Computed values

* Bi2TeSe (P3m1), +0.75% biaxial strain in the (0001) plane: r²SCAN+D4 (remark: doubtful: the k-points may have missed a band edge, or a crossing of bands) calculated band gap 0.17 eV
* In₂GaNAs₂ (#156): WC density of states within about 0.2 eV of the Fermi level 0.125 states/eV per atom
* MgLa₃ (#221): MACE-MPA-0 (machine-learned potential) (remark: without LO-TO splitting) top optical phonon 144 cm⁻¹
* Pb₂SnTiO₆ (#225), -2.25% biaxial strain in the (001) plane: r²SCAN0 calculated smallest direct gap 5.173 eV